DFT results

According to LAK on r²SCAN geometries, an O atom (bonded to 1 In, 1 Ga and 1 Zn at 1.82 to 2.03 Å) in a-InGaZnO4 (low density, 4.75 g/cc) (pristine, quenched model 7) (remark: such values missed their lab check; a learned potential made the glass) has a quadrupole coupling C_Q of ¹⁷O of 5.79 MHz.
According to ωB97M-V//ωB97X-D3(BJ), the gas-phase dissociation Hf(MeCp)2⁻ → Hf(MeCp)⁻ + MeCp (remark: not checked against measurements; a ground state's spin is unsure; more diffuse functions might bind the anion more) has a dissociation energy at 0 K of 4.34 eV.
At the RPBE//rev-vdW-DF2 level, SiH3 on (CH3)3CN-precovered Mo(110) (1.7 (CH3)3CN/nm²) (in-plane cell area 1.75 nm²) (remark: the same calculation in rev-vdW-DF2 missed its lab check on clean surfaces; an adsorbed state may be short-lived) shows a formation energy (against SiH4(g) and H2(g)) of -1.63 eV.
According to optB88-vdW//rev-vdW-DF2, the NH overlayer on tetragonal MoSi2(110) (mixed Mo/Si termination) (in-plane cell area 1.25 nm²) (remark: not checked against measurements; the surface itself rearranges; may be far too high, as forms that rebuild the surface were set aside) has a mean formation energy per adsorbate (14.4 per nm², against NH3(g) and H2(g)) of 0.00 eV.
At the HSE06 level, the Sb_Al defect in alpha-Al2O3 (charge +1, spin 1/2, about C3 symmetry, nucleus: O with 3 Al at 1.85 to 1.97 Å and 1 Sb at 2.04 Å, 2.04 Å from the atom with the most spin, mean of 3 alike) (remark: this charge is never the stable one) shows a net p spin on the atom (in its PAW sphere) of 0.130 electrons.
According to transition-state theory on optB88-vdW//r²SCAN+rVV10 (no better than guessing on published processes), the initial uptake of MoF6 with no inhibitor on amorphous MoO3 with 4.1 OH per nm² (a model of molybdenum's native oxide) versus amorphous Si3N4 with 4.3 NH2 and 4.3 NH per nm² (precursor gas at 10 Pa) (remark: r2SCAN+rVV10 missed its lab check on sticking probabilities; first steps on ideal surfaces, not a film's selectivity; one patch of a glass that a learned potential made; the limits are for a further step that takes 1 s or no time; the slab has a lower form; this approach missed its lab check on selectivity; uptake on oxidised Mo is rough) has a lower limit of log10 of the uptake rate on oxidised Mo over that on Si3N4 (250 °C) of -11.1, a lower limit of log10 of the uptake rate on oxidised Mo over that on Si3N4 (400 °C) of -8.1, a lower limit of log10 of the uptake rate on oxidised Mo over that on Si3N4 (550 °C) of -7.3, a upper limit of log10 of the uptake rate on oxidised Mo over that on Si3N4 (250 °C) of -4.1, a upper limit of log10 of the uptake rate on oxidised Mo over that on Si3N4 (400 °C) of -2.4 and a upper limit of log10 of the uptake rate on oxidised Mo over that on Si3N4 (550 °C) of -1.6.
According to a collision-limit estimate on PBE0-D3(BJ), the gas-phase reaction ScCp2(OiPr) → ScCp2 + OiPr (remark: not checked against measurements) has a log10 of an upper bound on the high-pressure rate constant in s⁻¹ (200 °C) of -26.8, a log10 of an upper bound on the high-pressure rate constant in s⁻¹ (300 °C) of -18.6 and a log10 of an upper bound on the high-pressure rate constant in s⁻¹ (400 °C) of -12.9.
According to rev-vdW-DF2, a lone C ad-atom directly on GaN(10-10), with no layer in between (remark: not checked against measurements; the adatom is metastable, as it's lower once it enters or rearranges the surface) has an adsorption energy from the free atom (negative if bound) of -5.348 eV.
At the harmonic transition-state theory on rev-vdW-DF2 level, CH2NH* dissociation into CHNH* and H* on the Si-terminated C49-TiSi2(021) surface (a < c < b) (remark: this method missed its lab check on barriers) shows a log10 of the backward rate constant in s⁻¹ (300 °C, per site at unit coverages) of 7.2 and a log10 of the reaction probability per collision from the gas (300 °C) of 0.0.
At the DD-RSH-CAM level, the Li_i defect in quartz-type GeO2 (remark: a lower state may be missing; the host's gap may be too wide; this method missed its lab check) shows a transition level above valence band (+1/0) of 8.18 eV and a transition level below conduction band (+1/0) of 0.48 eV.
According to ωB97M-V/C-PCM//B3LYP-D4, the wet chemical oxidation of the Ge-Si bond in SiGe (cluster model Ge(SiH3)2(OH)-SiH3) by HO2⁻ in water (reactants plus 3 explicit H2O, etchant conc. 1 M, multistep oxidative route) (remark: this method missed its lab check) has a Gibbs energy of the product complex relative to the separated reactants (25 °C) of -449.1 kJ/mol.
At the rev-vdW-DF2 with HSE06 band edges level, Be on Al's site in wurtzite AlN (P63mc) (with the pure elements as reservoirs) (remark: not checked against measurements) shows a formation energy with Fermi level in mid gap of 1.45 eV and a most stable charge with Fermi level in mid gap of -1 e.